Within DFT-PBEsol, Zn2SO (P-4m2) (remark: doubtful: it includes the strain energy of another functional's geometry) is found to have a ΔH_mix relative to ZnO (F-43m) and ZnS (F-43m) of 97.58 meV/atom.
cubic Zn4S3O (P-43m) was studied in LDA+U (remark: doubtful: it includes the strain energy of another functional's geometry), where its ΔH_mix relative to ZnO (F-43m) and ZnS (F-43m) equals 72.74 meV/atom.